the reaction Hf(NH2)(HI)I3* → Hf(NH2)I3* + HI* on Hf/N-terminated HfN(100) by harmonic transition-state theory on optB88-vdW//rev-vdW-DF2 (remark: the same calculation in rev-vdW-DF2 missed its lab check on barriers; freeing the products takes more than this barrier; only an estimate, as no saddle converged; a reactant or product has no intact minimum) → log₁₀ of the forward rate constant kf (s⁻¹) at 200 °C 10.8, log₁₀ of the forward rate constant kf (s⁻¹) at 300 °C 11.1, log₁₀ of the forward rate constant kf (s⁻¹) at 400 °C 11.2
WSi2 film grown by thermal ALD from sequential WO2Cl2 and SiH3Cl exposures, in that order, on Si-terminated tetragonal-phase WSi2(112), doses: 10 Pa for 2 s then 100 Pa for 10 s, with 5 s purges by a mean-field microkinetic model on RPBE//rev-vdW-DF2 (worse than guessing on published processes) (remark: this model missed its lab check; some by-products' volatility is assumed; saturation is unsure, as dense layers rebuild the surface; no growth of WSi2, with solid SiO2 favoured; that may be false, as this functional puts deposition too far uphill) → net GPC (Si, 100 °C) 0.00 atoms/nm², net GPC (W, 100 °C) 0.0070 atoms/nm²
tetragonal HfSiO4 [I41/amd], point defect Co_{Hf}, charge -2, spin 3/2, about Cs symmetry, nucleus: O with 1 Si at 1.60 Å, 1 Co at 2.05 Å and 1 Hf at 2.16 Å, 2.05 Å from the atom with the most spin by r2SCAN on HSE06 geometries (remark: the sign means little, as η is near 1) → quadrupolar coupling constant χ of oxygen-17 2.62 MHz
Si0.5Ge0.5(100)-(2×1) with one H on each dimer atom, then O added at 1.6 per nm², recoil ejection of SiHO from the surface, outward-normal kick to the whole SiHO group incl. shared ligands, 2 Si-Ge and 1 O-Si bonds to the surface, Si 1.36 Å below the highest atom, 1.22 nm² cell, 0 K by DFT-r2SCAN (remark: not checked against measurements) → E_removal (neutral SiHO to infinite separation, unrelaxed) 7.45 eV
monoclinic Ga2O3, H_{i}–O_{i}, spin-polarized, total moment 1 μB at charge state 0 and 0 μB at charge state -1, not the lowest-energy structure but a metastable one at charge state -1 by DFT-HSE06 (remark: one charge is never the lowest (negative U)) → mass-weighted atomic displacement between the relaxed 0 and -1 charge states 3.98 amu^½ Å, peak atomic displacement for the 0/-1 charge-state pair 0.36 Å
c-Si, substitutional gold impurity adjacent to interstitial vanadium, charge +2, spin 1, about C2v symmetry, nucleus: Au with 4 Si at 2.42 to 2.48 Å and 1 V at 2.75 Å, part of the defect, 2.75 Å from the atom with the most spin by PBEsol on HSE06 geometries → ∫(ρ↑ − ρ↓) dV over the atom's Voronoi cell -0.038 electrons
atomic Rh adsorbed on Al/Rh-terminated RhAl(110) precovered with 3.0 I per nm², supercell area of 1.01 nm² by r2SCAN+rVV10//rev-vdW-DF2 (remark: the same calculation in rev-vdW-DF2 missed its lab check on clean surfaces) → formation energy relative to the Rh bulk phase 0.69 eV, change in E_ads with respect to the pristine surface (positive = less strongly bound) -0.38 eV
SiH3N(CH3)2* → SiH2N(CH3)2* + H* on tetragonal MoSi2(112), Si-terminated, 4.0 N(CH3)2 nm⁻² precoverage, supercell area of 1.24 nm² by optB88-vdW//rev-vdW-DF2 (remark: the same calculation in rev-vdW-DF2 missed its lab check on clean surfaces' barriers; the surface itself rearranges; it binds differently on the clean surface) → ΔEa,app (covered − clean), with gas-phase reference states 1.62 eV
non-crystalline In–Ga–Zn oxide with [In]:[Ga]:[Zn] = 5:1:3, In atom (bonded to 5 O; 3.29 Å from the defect) at interstitial H (charge -1; as a hydroxyl; nearest metals Zn at 2.6 Å, Zn at 2.6 Å, In at 2.6 Å, In at 2.6 Å and Ga at 2.7 Å) by DFT-r2SCAN (remark: such values missed their lab check, which had only other elements; a learned potential made the glass; metals trap two of the electrons, and in HSE06 such forms are almost never as stable as charge +1; includes a lasting rearrangement of the glass) → ¹¹⁵In quadrupolar coupling constant C_Q 141 MHz, EFG tensor asymmetry 0.66
wurtzite AlN [P63mc], Be_{Al}–Sc_{Al}, defect charge 0, C1 point symmetry by PBEsol at r2SCAN's lattice → interatomic distance d_Be–N from the defect Be, averaged over 3 adjacent N atoms 1.710 Å
rutile-phase GeO2 (space group P42/mnm) with 1.04% of the O atoms replaced by H (7.5×10²⁰ cm⁻³), neutral dopants in a periodic supercell, undoped r2SCAN lattice parameters, without SOC by DFT-r2SCAN (remark: not checked against measurements) → band velocity renormalization v/v_undoped at the Fermi surface (corrected for Brillouin-zone folding) 0.71, unfolded spectral weight at the Fermi level 71 %, H character of the band at the Fermi surface 0.5 %, site-projected band weight at the Fermi surface (replaced atom, before doping) 0.5 %
low-cristobalite SiO2(101) (single-silanol coverage: 4.9 nm⁻²), band of the Si-O stretch of O bonded to Ru and Si (one mode per cell) at the reacting site after the step O-Ru(C5H5)(CO)2* + H2O → O-Ru(OH)(CO)2* + CpH (earlier: RuCpEt(CO)2 binds at O-H and loses Et as C2H6), 1.6 nm² surface cell by rev-vdW-DF2 (remark: the product may have lower forms) → avg. bond length (stretching bonds) 1.611 Å